First-principles data

AuCu3In (Imma), (001) surface, 12.7 Å film by DFT (LDA) (remark: doubtful: it includes the strain energy of another functional's geometry) -> specific surface energy 1.72 J/m^2
IrPd5 (11-20) surface (P-6m2, #187), slab thickness = 8.2 Å by vdW-DF3-opt2 (remark: doubtful: it includes the strain energy of another functional's geometry) -> specific surface energy 2.12 J/m^2
PtSbSe (11-20) surface (P3m1, #156), slab thickness = 7.8 Å by DFT-HSE06 (remark: doubtful: it includes the strain energy of another functional's geometry) -> specific surface energy 0.74 J/m^2
CaZnGa3 (100) surface (I-4m2, #119), slab thickness = 4.2 Å by DFT-PBEsol -> specific surface energy 0.96 J/m^2